Computed values

r2SCAN+rVV10 predicts that a neutral scandium vacancy defect (VSc) (next to 5 Ga and 2 Ge) in Ga3GeSc4 (#25) (calculated in a cell of 32 atoms) has a density of states N(E) averaged over approximately EF ± 0.4 eV of 0.654 states/eV per atom.